First-principles data

We ran PBEsol ΔSCF on r2SCAN+rVV10 geometries on a surface Hf atom (bonded to 5 O and N, and to F of the adsorbate; 1.2 Å below the adsorbate-free surface's top heavy atom) beside reacted HF (split into F (on Hf) and H (on N)) on aminated (001)-oriented monoclinic HfO2 with surface densities of 3.8 nm⁻² for bridging NH2 and 3.8 nm⁻² for bridging OH (θ = 0.95 nm⁻²) (remark: its lab check passed, but had no case like this; the surface is metastable, as it has a lower form; other products may be lower; less sure for a transition metal in a compound) and found that its Hf 4f7/2 binding energy shift relative to the substrate peak is 0.08 eV.